Formula, System, Functional, Remark, "log10(net TOF / s⁻¹) at 150 °C, without competing reactions", "log10(net TOF / s⁻¹) at 250 °C, without competing reactions", "log10(net TOF / s⁻¹) at 350 °C, without competing reactions", "log10(net TOF / s⁻¹) at 450 °C, without competing reactions"
"amorphous Si2N2O with 1.7 NH2, 3.4 OH and 3.4 NH per nm²", "reaction N-H* + Si2H6 → N-SiH3* + SiH4, 1.18 nm² cell, gas at 10 Pa", transition-state theory on ωB97M-V//r²SCAN+rVV10, r2SCAN+rVV10 missed its lab check on sticking probabilities; its edge-sharing tetrahedra may be unusually reactive; one patch of a glass that a learned potential made; the slab has a lower form; with estimated vibrations, -14.6, -11.7, -9.8, -8.3